When the (11-20) surface of ordered In0.2Al0.8P0.8As0.2 (R3m) (slab thickness = 5.9 Å) is calculated with hybrid DFT (HSE06), the E_vac − E_VBM is 5.93 eV.
When the (0001) surface of intermetallic VCo2Ni (R-3m) (slab thickness = 12.0 Å) is calculated with PBEsol+DMFT, the theoretical band-gap energy is 0.00 eV.
When the (100) surface of As2PPd8 (C2/m) (slab thickness = 20.2 Å) is calculated with hybrid DFT (HSE06), the vacuum work function is 4.83 eV.
We ran hybrid DFT (HSE06) on the (11-20) surface of AsB2InP2 (P3m1) (slab thickness = 3.5 Å) and found that its theoretical band-gap energy is 1.98 eV.
When a (100) slab of intermetallic TiCo2Al (slab thickness of about 9 Å, indexed in the ordered cell, Al atoms nearest the surface replaced with Mg) is calculated with vdW-DF-C09 (remark: doubtful: the cells may be in different spin or electronic states, so their differences needn't come from the stated change), the near-Fermi-level density of states (DOS, window half-width ≈ 0.2 eV) is 0.891 states/eV per atom.
We ran PET-OMAD-S (machine-learned potential) on a neutral zirconium vacancy (site 3 of 3) in zirconium gallium nitride (Zr10Ga6N) (P-31m) (34-atom supercell, elemental reference states) and found that its formation enthalpy is 3.47 eV.
We ran hybrid DFT (HSE06) on lithium osmium fluoride (LiOsF6) (R-3) and found that its theoretical occupied-unoccupied gap is 3.548 eV and its highest spin magnetic moment among all atomic sites is 1.725 μ_B.
When a neutral Tl-on-Ta antisite in KTl2TaSe4 (I-42m) (32-atom cell) is calculated with DFT (r2SCAN), the average displacement of first-nearest-neighbor atoms away from the defect site is 0.296 Å and the maximum change in position of a host atom is 0.322 Å.
When intermetallic V2Ir3Al (P4/mmm) is calculated with hybrid DFT (HSE06), the near-Fermi-level density of states (DOS, window half-width ≈ 0.2 eV) is 0.583 states/eV per atom.
When the (001) surface of C4OTi5 (Immm) (slab thickness = 22.8 Å) is calculated with DFT-LDA, the near-Fermi-level density of states (DOS, window half-width ≈ 0.2 eV) is 0.275 states/eV per atom.
We ran PBEsol+DMFT on the (001) surface of calcium iron nitride (Ca3FeN3) (Cmcm) (slab thickness = 12.4 Å) and found that its theoretical band-gap energy is 0.00 eV.
We ran DFT (r2SCAN) on the (110) surface of Hf2NiAg3 (P4mm) (9.7 Å film) (remark: doubtful) and found that its vacuum work function is 4.46 eV.